Simulation summary

[GGA-PBEsol] OsLiCsO4 (I-4) (remark: doubtful): static k value = 6
[GGA-PBEsol] Al2BAs3 (Imm2) (remark: doubtful): static k value = 12
[GGA-PBEsol] WPbBa2O6 (C2/m): static k value = 73
[GGA-PBEsol] NaCaIrH6 (P42/mmc): static k value = 9
[GGA-PBEsol] Bi6TeO12 (R-3): static k value = 32
[r2SCAN meta-GGA] Sr2Se3 (P-1): static k value = 32
[GGA-PBEsol] ScCd2CuTe4 (I-42m): static k value = 13
[DFT-LDA] BaKP (F-43m) (remark: doubtful): static k value = 10
[GGA-PBEsol] BeMgSe2 (P3m1): static k value = 8
[PBEsol+D3(BJ)-ATM] CaOF (C2/m): static k value = 8
[GGA-PBEsol] SnMg2SiN4 (I-4), -4.5% equibiaxial strain in (001), other strain components zero: static k value = 9
[GGA-PBEsol] CdZnSr4Si4O2S12 (P-4): static k value = 9